Q: What does PET-MAD-S 1.6 (machine-learned potential) give for BeAg2SnS4 [No. 82]?
A: The bulk modulus B is 61 GPa.

Q: What does PET-OMat-S (machine-learned potential) give for WRh3Al2 [No. 123]?
A: The bulk modulus B is 225 GPa.